Simulation summary

formula & system & functional & remark & initial-state O 1s binding-energy shift (relative to its element's mean in the defect-free film) [eV] & initial-state O 1s binding-energy shift (relative to the same atom without the defect) [eV] \\
\hline
low-density non-crystalline InGaZnO₄ (mass density 4.75 g/cm³) & O atom (bonded to 2 In and 1 Ga; 3.07 Å from the defect) at interstitial H (charge -1; as a hydroxyl; nearest metals In at 2.5 Å, Zn at 2.5 Å, In at 2.8 Å, Ga at 2.9 Å and In at 3.0 Å) & r2SCAN & not checked against measurements; a learned potential made the glass; metals trap two of the electrons, and in HSE06 such forms are almost never as stable as charge +1; without the cell's charged background, about 0.2 eV higher per unit of positive charge; with the core hole its sign may differ & 0.22 & 0.07 \\